Simulation summary

Crystal  Space group  Theory  Result
TiCu2Zn2  Immm  r2SCAN  mean Bader charge on titanium atoms 1.17 e; mean Bader charge on copper atoms -0.26 e; mean Bader charge on zinc atoms -0.33 e
trigonal Bi₂Cl₉Na₃  P321  r²SCAN+rVV10  mean Bader charge on sodium atoms 0.90 e; mean Bader charge on bismuth atoms 1.75 e; mean Bader charge on chlorine atoms -0.69 e
monoclinic AuPd₃Te₈  C2/m  r²SCAN+rVV10  mean Bader charge on palladium atoms -0.16 e; mean Bader charge on gold atoms -0.30 e; mean Bader charge on tellurium atoms 0.10 e
tetragonal In₂Rh₃Zn  P4/mmm  r2SCAN  mean Bader charge on rhodium atoms -0.62 e; mean Bader charge on zinc atoms 0.45 e; mean Bader charge on indium atoms 0.71 e
rhombohedral Fe₄MgNiO₈  R3m  r²SCAN+U  mean Bader charge on magnesium atoms 1.75 e; mean Bader charge on nickel atoms 1.31 e; mean Bader charge on iron atoms 1.90 e; mean Bader charge on oxygen atoms -1.33 e
Na5Sm4Si4O16F  I-4  r2SCAN  mean Bader charge on sodium atoms 0.89 e; mean Bader charge on samarium atoms 2.26 e; mean Bader charge on silicon atoms 3.30 e; mean Bader charge on oxygen atoms -1.61 e; mean Bader charge on fluorine atoms -0.85 e
La2Rh5InB2  P4/mbm  r2SCAN  mean Bader charge on lanthanum atoms 1.43 e; mean Bader charge on rhodium atoms -0.56 e; mean Bader charge on indium atoms 0.29 e; mean Bader charge on boron atoms -0.17 e
ErFe2Ge2  I4/mmm  r2SCAN  mean Bader charge on erbium atoms 1.61 e; mean Bader charge on iron atoms 0.17 e; mean Bader charge on germanium atoms -0.98 e